{"formula": "trigonal LiAcSbH", "sg": "P3m1", "xc": "HSE06", "remark": "without LO-TO splitting", "highest phonon wavenumber at q = 0 (without LO–TO splitting) [cm⁻¹]": 754}
{"formula": "rhombohedral BiZr3F15", "sg": "R3m", "xc": "r2SCAN", "remark": "without LO-TO splitting", "highest phonon wavenumber at q = 0 (without LO–TO splitting) [cm⁻¹]": 644}
{"formula": "α-AlF3", "sg": "R-3c", "xc": "r²SCAN+rVV10", "remark": "without LO-TO splitting", "highest phonon wavenumber at q = 0 (without LO–TO splitting) [cm⁻¹]": 697}
{"formula": "triclinic ordered Cd0.5Zn0.5Se2C2N2", "sg": "P1", "xc": "r2SCAN", "remark": "without LO-TO splitting", "highest phonon wavenumber at q = 0 (without LO–TO splitting) [cm⁻¹]": 2170}